Computed values

Calculations on a Cu-on-Ti substitution in tetragonal Ti2Rh (space group I4/mmm, No. 139) (substitution level 1/18) with BLYP (remark: doubtful: it includes the strain energy of another functional's geometry) yield a ΔE_sub of 1.28 eV.